Computed values

r2SCAN with a full core hole gives an O atom (neighbours Ga at 1.93 Å (which has 5 O), Zn at 2.08 Å (5 O), In at 2.18 Å (6 O), In at 2.34 Å (6 O)) in amorphous In-Ga-Zn oxide (In:Ga:Zn = 3:1:1) (defect-free, quenched sample 7, 1 eV broadening, energy scale calibrated to ZnO's measured peak) (remark: not checked against measurements; a learned potential made the glass) a peak absorption cross section at the oxygen K edge (1st peak out of 5) of 1.00 Mb, an O K-edge XANES peak height (absolute cross section, 2nd of 5 peaks) of 0.71 Mb, a maximum cross-section of the 3rd of 5 peaks in the O K-edge absorption spectrum of 0.74 Mb, a cross section at the 4th of 5 maxima in the O K-edge XANES of 0.64 Mb and a cross section at the 5th of 5 maxima in the O K-edge XANES of 0.39 Mb.